wurtzite aluminum nitride, substitutional titanium on the aluminum site (Ti_Al), charge 0, spin 1/2, about Cs symmetry, nucleus: Ti with 4 N at 1.96 to 2.06 Å, part of the defect and with the most spin / HSE06 (remark: transition-metal guests' couplings missed their lab check; much of the isotropic part may be the PAW potential's error; the orbital term is left out, and may be large) / ⁴⁷Ti principal hyperfine coupling constant (smallest in magnitude) 20.1 MHz / intermediate-magnitude principal value of the ⁴⁷Ti hyperfine tensor 20.5 MHz / largest-magnitude principal value of the ⁴⁷Ti hyperfine tensor 68.7 MHz / core correction A1c to the isotropic ⁴⁷Ti HFCC 55.9 MHz
beta-silicon nitride, silicon–titanium complex (Si_N–Ti_Si), charge +3, spin 1, on the N site with 3 Si at a mean 1.74 Å, about Cs symmetry, nucleus: Ti with 6 N at 2.47 to 2.61 Å and 3 Si at 2.71 to 2.80 Å, part of the defect and with the most spin / HSE06 (remark: transition-metal guests' couplings missed their lab check; much of the isotropic part may be the PAW potential's error; the orbital term is left out, and may be large) / ⁴⁷Ti principal hyperfine coupling constant (smallest in magnitude) 17.6 MHz / intermediate-magnitude principal value of the ⁴⁷Ti hyperfine tensor 26.5 MHz / largest-magnitude principal value of the ⁴⁷Ti hyperfine tensor 34.5 MHz / core correction A1c to the isotropic ⁴⁷Ti HFCC 48.6 MHz
rutile titanium dioxide, aluminum–fluorine complex (Al_Ti–F_O), charge -1, spin 1/2, about C1 symmetry, nucleus: Ti with 6 O at 1.98 to 2.04 Å, with the most spin / HSE06 (remark: hardly checked against measurements for such a metal; much of the isotropic part may be the PAW potential's error; the orbital term is left out, and may be large) / ⁴⁷Ti principal hyperfine coupling constant (smallest in magnitude) 11.2 MHz / intermediate-magnitude principal value of the ⁴⁷Ti hyperfine tensor 21.8 MHz / largest-magnitude principal value of the ⁴⁷Ti hyperfine tensor 57.4 MHz / core correction A1c to the isotropic ⁴⁷Ti HFCC 48.9 MHz